Simulation summary

ordered Na0.5Li0.5FeO2 (Imma, no. 74) was studied in r2SCAN+U (remark: the magnetic order is undecided), where its largest atomic moment equals 4.02 μB, its magnetisation equals 1.48 T and its lead of parallel spins over the best other order equals 0.0 meV per magnetic atom.
LaVGe (P4/nmm, no. 129) was studied in r2SCAN meta-GGA, where its largest atomic moment equals 2.55 μB, its magnetisation equals 0.00 T, its size of the spin polarisation at Fermi level equals 0.0 % and its lead of parallel spins over the best other order equals -29.1 meV per magnetic atom.
Within DFT (PBE), HgMnCrF6 (P42/mmc, no. 131) is found to have a largest atomic moment of 4.14 μB, a magnetisation of 0.68 T, a size of the spin polarisation at Fermi level of 8 % and a lead of parallel spins over the best other order of 6 meV per magnetic atom.
manganese(III) fluoride (C2/m, no. 12) was studied in r2SCAN+U, where its largest atomic moment equals 3.15 μB, its magnetisation equals 0.00 T and its lead of parallel spins over the best other order equals -15 meV per magnetic atom. Experimentally, MnF3 (monoclinic, C2/c) has an ordered moment of 4 μB (for Mn, neutron diffraction).